* β-PdCu, point defect Ge_{Cu}, substitution level 1/16: DFT (LDA) (remark: doubtful: it includes the strain energy of another functional's geometry) energy of substitution -2.23 eV
* ferroelectric LN, point defect Ir_{Nb}, substitution level 1/8: PET-OMat-S (machine-learned potential) energy of substitution 7.50 eV